| Compound | Symmetry | Functional | Remark | Result | observed |
|---|---|---|---|---|---|
| tetragonal Ti<sub>4</sub>TcSi<sub>3</sub> | I4/mcm, #140 | r2SCAN meta-GGA | - | calculated band gap 0.0 eV | - |
| rhombohedral MnWI<sub>6</sub> | R-3, #148 | r²SCAN+U+rVV10 | the magnetic order is undecided | magnetic moment 0.4 μB per atom | - |
| LTO Nd<sub>2</sub>NiO<sub>4</sub> | - | r²SCAN+U | 4f moments left out | magnetic moment 0.0 μB per atom | - |
| rhombohedral Cs<sub>4</sub>SnCl<sub>6</sub> | R-3c, #167 | r2SCAN meta-GGA | - | volume 38 Å³ per atom | - |
| orthorhombic Tl<sub>2</sub>HgTe<sub>2</sub> | Pbam, #55 | HSE06 hybrid DFT | - | calculated band gap 0.3 eV | - |
| tetragonal Cd<sub>5</sub>I<sub>8</sub>Br<sub>2</sub> | I-4, #82 | DFT (PBE) | - | calculated least direct gap 2.87 eV | - |
| tetragonal CaGa<sub>2</sub>Se<sub>4</sub> (calcium selenogallate) | I-4, #82 | rev-vdW-DF2 | - | energy above competing phases 53 meV/atom | - |
| cubic perovskite LaNiO<sub>3</sub> | - | r2SCAN meta-GGA | - | density 7.33 g/cm³; energy above competing phases 22 meV/atom; cohesive energy 5.89 eV/atom; states at Fermi level 0.10 per eV per atom | LaNiO3 (rhombohedral, R-3c): density 7.219 g/cm³ |
| tetragonal BaCuSb<sub>2</sub> | I4/mmm, #139 | DFT (PBE) | - | volume 29 Å³ per atom | - |
| tetragonal Na<sub>4</sub>TiFe<sub>2</sub>As<sub>4</sub> | I-42m, #121 | a test of r²SCAN+rVV10's magnetic order (no splitting calculated) | - | mean altermagnetic splitting in HSE06 0.000 eV | - |
| trigonal RbY<sub>2</sub>AsS<sub>2</sub> | P-3m1, #164 | r²SCAN+rVV10 | - | density 4.24 g/cm³; energy above competing phases 7 meV/atom; cohesive energy 5.18 eV/atom | - |
| orthorhombic Cs<sub>2</sub>Se<sub>3</sub> | Cmc2<sub>1</sub>, #36 | DFT (PBE) | - | formation energy -0.8 eV per atom | - |
| monoclinic Li<sub>2</sub>Ca<sub>5</sub>B<sub>2</sub>N<sub>6</sub> | P2/m, #10 | r2SCAN meta-GGA | - | density 2.62 g/cm³; energy above competing phases 47 meV/atom; cohesive energy 4.76 eV/atom | - |
| triclinic ZrNb<sub>2</sub>I<sub>6</sub> | P-1, #2 | r²SCAN+D4 | - | density 5.57 g/cm³ | - |
| monoclinic Sr<sub>4</sub>Ni<sub>3</sub>O<sub>9</sub> | C2, #5 | r2SCAN meta-GGA | - | calculated band gap 0.8 eV | - |
| hexagonal Hf<sub>6</sub>SnBAs | P-6, #174 | r2SCAN meta-GGA | - | bulk modulus 143 GPa | - |